tetragonal Rb2NaHoCl6 (I4/m)
functional: r²SCAN+rVV10 shifted to the HSE06 gap
remark: 4f levels left out
photon energy hν at the 1 per micron onset of direct absorption: 6.89 eV
theoretical absorption edge offset above Eg: 0.10 eV
photon energy hν at the 10 per micron onset of direct absorption: 7.05 eV
α_direct at λ = 589 nm: 0.00 per μm
η_max of an ideal 0.5 μm thick solar cell (direct transitions only): 0.0 %

TmTl3 (Pm-3m)
functional: DFT-r2SCAN
unscreened Drude plasma frequency ħω_p: 6.79 eV
energy of the lowest plasmon mode: 10.82 eV
plasmonic quality factor −ε1/ε2 at 633 nm: 1.3
opaque-surface solar absorptance α_sol: 22 %
visible light transmission (VLT) through a 10 nm film: 25 %
average interband dielectric loss factor ε″ over the 800–2500 nm band: 50

rhombohedral EuPuF6 (R-3m)
functional: r²SCAN+U
principal component of the electric field gradient at the fluorine site: 3.95 ×10²¹ V/m²
quadrupole asymmetry parameter for fluorine: 0.06

tetragonal Ca2Pd4AuGa3 (P-4m2)
functional: DFT-r2SCAN
ε2^inter(3 eV): 7.5
ε2^inter(5 eV): 5.2

rhombohedral Nd6TcO12 (R-3)
functional: DFT-HSE06
remark: 4f moments left out
max abs(m) in Tc atomic spheres: 0.58 μB

tetragonal CaLaIr4Si4 (P4/mmm)
functional: DFT-r2SCAN
DOS at the Fermi level: 0.31 per eV per atom

orthorhombic Mn2CuGe2 (Pmma)
functional: DFT-r2SCAN
total magnetic moment per atom: 0.00 μB/atom

Cs4Mg3H10 (Cmce)
functional: r²SCAN shifted to the HSE06 gap
n (E ∥ a, λ = 589 nm): 1.83
refractive index along the b axis at 589 nm: 1.82
refractive index for 589 nm light polarised parallel to the c-axis: 1.82

C11H12CoN2O4 (P-1)
functional: r²SCAN+rVV10
cell volume per atom: 8.9 Å³/atom

TaNbS4 (Pm)
functional: r²SCAN+rVV10
energy above the convex hull: 0.0 meV/atom
calculated density: 5.64 g/cm³
spin-orbit-corrected formation energy per atom: -1.220 eV atom⁻¹
cohesive energy including spin-orbit coupling: 5.69 eV atom⁻¹

Ag8Au4Bi (Pmm2)
functional: DFT-r2SCAN
worst-axis ρ0λ: 23.3 ×10⁻¹⁶ Ω m²

monoclinic CuTaS3 (P21/m)
functional: r²SCAN+rVV10
shear modulus μ: 19.3 GPa
Young modulus: 50.2 GPa
Poisson's ratio ν: 0.30
calculated density: 5.63 g/cm³
B: 32.6 GPa
Ranganathan–Ostoja-Starzewski anisotropy index: 6.7

monoclinic VSbTe4 (C2/m)
functional: r²SCAN+rVV10
average net Bader charge per V atom: 1.16 e
average net Bader charge per Sb atom: 0.59 e
average net Bader charge per Te atom: -0.44 e

tetragonal TaPd12In3 (P4/mmm)
functional: DFT-r2SCAN
DOS(EF) (with SOC): 0.34 per eV per atom

monoclinic Li3Ni(CO3)(PO4) (P21/m)
functional: r²SCAN+U shifted to the HSE06 gap
photon energy hν at the 1 per micron onset of direct absorption: 5.95 eV
theoretical absorption edge offset above Eg: 0.28 eV
photon energy hν at the 10 per micron onset of direct absorption: 6.26 eV
α_direct at λ = 589 nm: 0.00 per μm
η_max of an ideal 0.5 μm thick solar cell (direct transitions only): 0.0 %

monoclinic La2Pt6As (C2/m)
functional: DFT-r2SCAN
PDOS(EF) of lanthanum 5d orbitals per eV per atom of La: 0.27
PDOS(EF) of lanthanum 4f orbitals per eV per atom of La: 0.038
PDOS(EF) of platinum 5d orbitals per eV per atom of Pt: 0.26
PDOS(EF) of arsenic 4s orbitals per eV per atom of As: 0.056
PDOS(EF) of arsenic 4p orbitals per eV per atom of As: 0.38